First-principles data

PBE+D3(BJ) predicts that a freestanding sheet of cadmium chloride (R-3m) (1 layer thick) has a conduction band minimum below the vacuum level of 4.02 eV.

rSCAN predicts that a (010) film of HfZrO4 (about 10 Å thick (on the ordered crystal's own axes)) has a conduction band minimum below the vacuum level of 3.66 eV.

HSE06@PBE predicts that a PbZrS3(010) slab (Pnma) (slab thickness = 5.6 Å) has a conduction band minimum below the vacuum level of 3.47 eV.

rev-vdW-DF2 predicts that a freestanding sheet of HfZrN2Cl2 (C2/m) (1 layer thick) has a conduction band minimum below the vacuum level of 4.78 eV.